Calculated properties

Formula & Functional & Remark & Base-10 logarithm of the per-site reverse rate constant in s⁻¹ at 300 °C and unit coverages \\
\hline
SiICH2CHCH2(ads) → SiCH2CHCH2(ads) + I(ads) on CoSi2(110) with mixed Co/Si termination & harmonic transition-state theory on r2SCAN+rVV10//rev-vdW-DF2 & the same calculation in rev-vdW-DF2 missed its lab check on barriers & 4.9 \\
SiClI$_{2}$(ads) → SiClI(ads) + I(ads) on tetragonal MoSi$_{2}$(110) (Mo/Si termination) & harmonic transition-state theory on r2SCAN+rVV10//rev-vdW-DF2 & the same calculation in rev-vdW-DF2 missed its lab check on barriers; further bonds break past the saddle & 10.9 \\